DFT results

dissociation of aqueous [Ga(C₂H₃O₂)(H₂O)₅]²⁺ into [Ga(C₂H₃O₂)(OH)(H₂O)₄]⁺ and H⁺, ligand, in any protonation state: acetate by ωB97M-V/C-PCM//B3LYP-D4 with no outer waters and a literature proton hydration energy (remark: the same calculation in ωB97M-V/SMD missed its lab check) => pKa value at 25 °C -6.9
[Ru(NH₃)₃(H₂O)₃]³⁺(aq) ⇌ [Ru(NH₃)₃(OH)(H₂O)₂]²⁺(aq) + H⁺(aq) by ωB97M-V/SMD//B3LYP-D4 with 12 explicit outer waters (remark: this method missed its lab check; the method's mean absolute error on like measurements is 1.6 log units) => pKa value at 25 °C 1.2, ΔrG° at 25 °C 6.8 kJ mol⁻¹
loss of H⁺ from the neutral complex [TaCl₂(OH)₃(H₂O)] to give [TaCl₂(OH)₄]⁻ in water by r²SCAN-D4/SMD//B3LYP-D4 with no outer waters and a literature proton hydration energy (remark: the same calculation in ωB97M-V/SMD missed its lab check; the method's mean absolute error on like measurements is 4.0 log units) => pKa value at 25 °C 0.3
the aqueous equilibrium [Cu(C4H5O6)(H2O)5]⁺ ⇌ [Cu(C4H4O6)(H2O)3] + 2 H2O + H⁺, ligand, in any protonation state: L-tartrate by ωB97M-V/C-PCM//B3LYP-D4 with no outer waters and a literature proton hydration energy (remark: the same calculation in ωB97M-V/SMD missed its lab check) => pKa value at 25 °C -3.1
the aqueous equilibrium [Al(H2O)6]³⁺ ⇌ [Al(OH)(H2O)5]²⁺ + H⁺ by ωB97M-V/SMD//B3LYP-D4 with 12 explicit outer waters plus a DLPNO-CCSD(T) correction found without them (remark: the same calculation in ωB97M-V/SMD missed its lab check; the method's mean absolute error on like measurements is 1.9 log units) => pKa value at 25 °C 4.1
the aqueous equilibrium [Si(C2H3O2)(OH)4]⁻ ⇌ [SiO2(C2H3O2)(OH)]²⁻ + H2O + H⁺, ligand, in any protonation state: acetate by PBE0-D3(BJ)/SMD//B3LYP-D4 with 12 explicit outer waters (remark: the same calculation in ωB97M-V/SMD missed its lab check; the method's mean absolute error on like measurements is 2.2 log units) => pKa value at 25 °C 8.4
the aqueous equilibrium [Al(HO2)(H2O)5]²⁺ ⇌ [Al(HO2)(OH)(H2O)4]⁺ + H⁺, ligand, in any protonation state: peroxide by ωB97M-V/SMD//B3LYP-D4 with 12 explicit outer waters (remark: this method missed its lab check; the method's mean absolute error on like measurements is 1.6 log units) => pKa value at 25 °C 5.9, ΔrG° at 25 °C 33.8 kJ mol⁻¹
dissociation of aqueous [In(HSO₄)(H₂O)₅]²⁺ into [In(SO₄)(H₂O)₅]⁺ and H⁺, ligand, in any protonation state: sulfate by ωB97M-V/SMD//B3LYP-D4 with no outer waters and a literature proton hydration energy (remark: this method missed its lab check; the method's mean absolute error on like measurements is 4.1 log units) => pKa value at 25 °C -9.1, ΔrG° at 25 °C -51.9 kJ mol⁻¹